Computed values

When ordered Ge0.5Si0.5O2 (space group Cmmm, orthorhombic) (+2% uniaxial strain parallel to [001]) is calculated with PBE+D3(BJ), the energy relative to the unstrained structure is 4.898 meV atom⁻¹ and the uniaxial stress (tension positive) is 9.064 GPa.